Computed values

- InGaZnO4 in the amorphous state, Zn atom (neighbours O at 1.94, 1.97 and 2.06 Å; nearest metal Zn at 3.19 Å; 1.72 Å from the defect) at an O vacancy (charge +2; the missing O was bonded to 3 In and 1 Zn; nearest metals Zn at 1.7 Å, In at 2.2 Å, In at 2.3 Å, Ga at 3.1 Å and Ga at 3.3 Å): LAK ΔSCF on r2SCAN geometries (remark: not checked against measurements; a learned potential made the glass; includes a lasting rearrangement of the glass; without the cell's charged background, about 0.2 eV higher per unit of positive charge) E_B(Zn 2p) − ⟨E_B(Zn 2p, defect-free film)⟩ 1.21 eV